* LiMnAsO4 (I-4): PET-OMat-S (machine-learned potential) volume per atom 14.2 Å³ per atom
* SnPbTe₂ (R3̄m): HSE06 theoretical band gap E_g 0.61 eV
* GaSc₂N₃ (P4/mmm): PET-MAD-S 1.6 (machine-learned potential) E_form -1.50 eV per atom
* Al2NP (P-6m2): r2SCAN+rVV10 hole conductivity effective mass (directional harmonic mean) 1.320 m_e
* KNbH3 (Pm-3m): r2SCAN lowest zone-centre optic mode frequency (negative when imaginary) 183.0 cm^-1
* GaCu₂Co (P4mm): WC magnetization M 0.07 Bohr magnetons per atom
* Hf₂CaBaO₆ (P4/mmm): r2SCAN (remark: doubtful: it includes the strain energy of another functional's geometry) E_form -3.65 eV per atom
* GaAu₃ (Pm3̄m): SCAN second-order elastic constant C44 2.40 GPa, ν_H 0.491, v_L (polycrystal) 3.007 km s⁻¹, speed of sound (shear waves, polycrystal) 0.406 km s⁻¹, θ_D from elastic constants 54.16 K
* Al₂MnB₆ (R3̄m): r2SCAN electronic density of states near the Fermi level (within about 0.2 eV) 0.225 states/eV per atom, electron spin polarization in an energy window around E_F -6.09 %, largest local magnetic moment (spin contribution) 3.044 μB
* CdCaF₄ (R3̄m): PBE lattice parameter a 3.888 Å, unit-cell parameter c 19.12 Å, density 4.548 g/cm³, average nearest-neighbor distance ⟨d_NN⟩ 2.382 Å, smallest first-neighbour distance of fluorine 2.382 Å, longest center-to-vertex distance in the F coordination polyhedron 2.389 Å
* Ge₃Si (P4̄m2), -1% equibiaxial strain in (100): HSEsol theoretical lowest direct bandgap 1.011 eV
* ZrHfS₄ (P2/m), shear strain of +2.25% between the [010] and [100] directions: HSE06@PBE theoretical lowest direct bandgap 1.820 eV